Computed values

## AlVO4 (Cmm2), no spin
r2SCAN+rVV10 results
density: 4.21 g/cm^3
energy of cohesion: 6.21 eV atom⁻¹

## LaOI (P4/nmm)
r2SCAN results
density: 5.65 g/cm^3
E<sub>hull</sub> (compound itself excluded from the hull): -179 meV per atom
energy of cohesion: 5.75 eV atom⁻¹